DFT results

- CoFe₃B₄ (space group Imm2, no. 44), [100] axis strained by +1%, remaining dimensions unchanged: PBE net spin moment 0.54 μB/atom
- Cr₂Cs₄O₅ (space group C2/c, no. 15): PBE+U net spin moment 0.00 μB/atom
- Pt₃Mn (space group P4/mmm, no. 123): SCAN (remark: not the ground state) net spin moment 0.00 μB/atom [lab value: Pt3Mn (Cu3Au type, Pm-3m): saturation moment per atom 1.03 μB (77 K)]
- FeCs₃F₆ (space group Fm-3m, no. 225): HSE06 net spin moment 0.50 μB/atom
- Ni₄Pt₂FeMn (space group C2/m, no. 12), ε_[001] = +0.75%, uniaxial: PBE net spin moment 1.22 μB/atom
- Al₃CoPt₄ (space group P3m1, no. 156): PBEsol net spin moment 0.15 μB/atom
- Mg3Cr2O7 (space group Cmcm): PBE+U net spin moment 0.33 μB/atom
- tetragonal FeTe: r2SCAN+rVV10 net spin moment 1.22 μB/atom
- MoVSe₄ (space group P-6m2, no. 187), in the NbMoSe₄ lattice: PBE+D3(BJ) net spin moment 0.15 μB/atom
- Ba2CeMoSe6 (space group P4/mmm): LAK (remark: doubtful) net spin moment 0.22 μB/atom
- CoPb2TeO6 (space group Fm-3m): revTPSS (remark: not the ground state) net spin moment 0.30 μB/atom
- ZrVS₂Se₂, 2D form: PBE net spin moment 0.18 μB/atom
- Sr2V3Ag2O10 (space group Fmm2): r2SCAN net spin moment 0.06 μB/atom
- NiCu (space group R-3m), on the lattice of PtCu: PBE net spin moment 0.21 μB/atom
- Fe3CoPdAu (space group Amm2): PBE net spin moment 1.72 μB/atom
- 1T-CrS₂, ε_[1-100] = +2.4%, uniaxial: SCAN net spin moment 0.73 μB/atom
- V₂KO₅ (space group Pmmn, no. 59): PBE+U net spin moment 0.12 μB/atom
- Co₄N (space group Pm-3m, no. 221): WC net spin moment 1.22 μB/atom
- awaruite (FeNi₃), +3% equibiaxial strain in (001), other strain components zero: PBEsol net spin moment 1.19 μB/atom [lab value: unstrained Fe0.25Ni0.75 (Pm-3m): saturation moment per atom 1.22 μB (single crystal, 300 K, atomically ordered, volume magnetization)]
- V₂HfO₆ (space group C222, no. 21), collinear AFM, moments changing sign from one (110) plane to the next: PBE net spin moment 0.00 μB/atom
- NiAg₃O₃ (space group P4₂/mnm, no. 136): r2SCAN net spin moment 0.00 μB/atom
- Fe5Co8C4 (space group Cmmm): PBE net spin moment 1.25 μB/atom
- Pt₂VSe₆ (space group C2/m, no. 12): HSE06 net spin moment 0.19 μB/atom
- MnCl₂ (space group C2/m, no. 12): vdW-DF-cx net spin moment 0.00 μB/atom